tetragonal Al8NiY2 (P4/mmm, tetragonal) by r2SCAN+SOC -> electronic density of states near the Fermi level (within about 0.4 eV) 0.289 states/eV per atom
monoclinic BaNb6O9Zn (Cm, monoclinic), close pair by DFT-HSE06 -> electronic density of states near the Fermi level (within about 0.4 eV) 0.146 states/eV per atom
monoclinic Mo3Si4Ti2 (P2_1/c, monoclinic) by DFT-HSE06 -> electronic density of states near the Fermi level (within about 0.4 eV) 0.506 states/eV per atom
monoclinic Cr3N2 (C2/m, monoclinic), oxygen-on-nitrogen substitution (site 2 of 3), 1 in 18 by DFT-r2SCAN -> electronic density of states near the Fermi level (within about 0.4 eV) 0.776 states/eV per atom
orthorhombic CuO4Ru (Pnc2, orthorhombic) by TM -> electronic density of states near the Fermi level (within about 0.4 eV) 0.565 states/eV per atom
rhombohedral IrV3Zr2 (R-3m, rhombohedral), manganese-on-vanadium substitution, 1 in 12 by DFT-r2SCAN (remark: doubtful: the average over energy may be far from the value at the Fermi level itself, and can even change the other way) -> electronic density of states near the Fermi level (within about 0.4 eV) 0.777 states/eV per atom
BaMg4Ge2Si (P4/mmm) by DFT-PBEsol -> electronic density of states near the Fermi level (within about 0.4 eV) 0.198 states/eV per atom
rhombohedral IrNiSi4 (R-3m, rhombohedral), germanium-on-silicon substitution (4-fold site), 1 in 16 by r2SCAN+SOC -> electronic density of states near the Fermi level (within about 0.4 eV) 0.222 states/eV per atom
monoclinic Ca2Pt9Y (C2/m, monoclinic), scandium-on-calcium substitution, 1 in 6 by DFT-HSE06 -> electronic density of states near the Fermi level (within about 0.4 eV) 0.509 states/eV per atom
D022 tantalum trialuminide by vdW-DF3-opt1 -> electronic density of states near the Fermi level (within about 0.4 eV) 0.186 states/eV per atom
monoclinic Ge3Mo4SiZr4 (Pm, monoclinic) by DFT-PBEsol -> electronic density of states near the Fermi level (within about 0.4 eV) 0.479 states/eV per atom, Hill shear modulus 98.48 GPa, E_Hill 250.9 GPa, frequency of the highest optical mode at Γ in the computed cell 395.6 1/cm, mixing energy relative to ZrMoSi and ZrMoGe in the Pnma structure -0.833 meV/atom, Voigt-Reuss-Hill Poisson ratio ν_VRH 0.274
hexagonal As2La2Pd (P6_3/mmc, hexagonal), neutral native lanthanum interstitial, 30-atom cell by DFT-r2SCAN -> electronic density of states near the Fermi level (within about 0.4 eV) 0.281 states/eV per atom
A15 Mo3Ge (Pm-3n), W substituting for Mo, 1 in 24 by TASK -> electronic density of states near the Fermi level (within about 0.4 eV) 0.458 states/eV per atom
orthorhombic MoNbS8Sn2 (Pmm2, orthorhombic), gallium-on-tin substitution (site 2 of 2), 1 in 4 by HISS+SOC -> electronic density of states near the Fermi level (within about 0.4 eV) 0.338 states/eV per atom
monoclinic CaP4Y2Zr (P2/m, monoclinic), neutral antisite zirconium on the calcium sublattice, 32-atom cell by DFT-HSE06 -> electronic density of states near the Fermi level (within about 0.4 eV) 0.143 states/eV per atom
monoclinic Fe3Ni4PdPt4 (Pm, monoclinic) by DFT-r2SCAN -> electronic density of states near the Fermi level (within about 0.4 eV) 0.637 states/eV per atom, spin polarization P close to the Fermi level -55.43 %, largest local magnetic moment (spin contribution) 3.458 μ_B
BaPd2Bi3 (R-3m) by DFT-HSE06 -> electronic density of states near the Fermi level (within about 0.4 eV) 0.309 states/eV per atom
orthorhombic IrRu5Ti6 (Immm, orthorhombic), hafnium-on-titanium substitution (next to 2 Ir and 6 Ru), 1 in 12 by DFT-r2SCAN -> electronic density of states near the Fermi level (within about 0.4 eV) 0.445 states/eV per atom
Mn3Fe5 (Pmm2) by PBEsol+SOC -> electronic density of states near the Fermi level (within about 0.4 eV) 1.249 states/eV per atom, largest local magnetic moment (spin contribution) 0.006 μ_B
Sc2Rh5CuB2 (P4/mbm) by DFT-HSE06 -> electronic density of states near the Fermi level (within about 0.4 eV) 0.318 states/eV per atom
Sr3Mg2In9 (C2/m), Ag substituting for In (8-fold site), 1 in 18 by SG4 -> electronic density of states near the Fermi level (within about 0.4 eV) 0.358 states/eV per atom
rhombohedral GaPtSc4Zn2 (R-3m, rhombohedral), neutral antisite scandium on the zinc sublattice, 32-atom cell by DFT-r2SCAN -> electronic density of states near the Fermi level (within about 0.4 eV) 0.670 states/eV per atom
Mo3Al8 (C2/m), Si substituting for Al (site 2 of 4), 1 in 24 by DFT-PBEsol -> electronic density of states near the Fermi level (within about 0.4 eV) 0.226 states/eV per atom
trigonal BaCuO2 (barium cuprate) (P3_121, trigonal), neutral barium-site vacancy, 36-atom cell by DFT-PBEsol -> electronic density of states near the Fermi level (within about 0.4 eV) 0.606 states/eV per atom
Cr3Si-type NiV3 by optB88-vdW -> electronic density of states near the Fermi level (within about 0.4 eV) 1.362 states/eV per atom
tetragonal Al4NiPtRu2 (P4/mmm, tetragonal), lithium-on-nickel substitution, 1 in 4 by DFT-HSE06 -> electronic density of states near the Fermi level (within about 0.4 eV) 0.198 states/eV per atom
kotulskite (palladium monotelluride) by vdW-DF3-opt1 -> electronic density of states near the Fermi level (within about 0.4 eV) 0.531 states/eV per atom
rhombohedral IrLiO6Pb2 (R3, rhombohedral), gallium-on-lead substitution (site 2 of 2), 1 in 8 by r2SCAN+SOC -> electronic density of states near the Fermi level (within about 0.4 eV) 0.336 states/eV per atom
orthorhombic Au4Ba2Ga3Zn (C222, orthorhombic), silicon-on-gallium substitution (4-fold site), 1 in 9 by vdW-DF-cx -> electronic density of states near the Fermi level (within about 0.4 eV) 0.487 states/eV per atom
trigonal Ba3CaO9Sn2 (P-3m1, trigonal), neutral barium-site vacancy (site 1 of 2), 30-atom cell by DFT-HSE06 -> electronic density of states near the Fermi level (within about 0.4 eV) 0.706 states/eV per atom
monoclinic Cd5SSeTe3 (Cm, monoclinic) by DFT-PBEsol -> electronic density of states near the Fermi level (within about 0.4 eV) 0.341 states/eV per atom
tetragonal Co3FeNi12 (P4/mmm, tetragonal) by DFT-r2SCAN -> electronic density of states near the Fermi level (within about 0.4 eV) 0.967 states/eV per atom, spin polarization P close to the Fermi level -71.53 %, largest local magnetic moment (spin contribution) 3.186 μ_B